Simulation summary

At the DFT-PBEsol level, Ti at the Σ19 (331)[1-10] symmetric tilt grain boundary in fcc Cu (0.9 solute atoms per nm²) (remark: the same calculation in r2SCAN missed its lab check) shows a segregation energy at the most stable site, relative to the most stable site in bulk Cu (negative = bound) of -0.36 eV.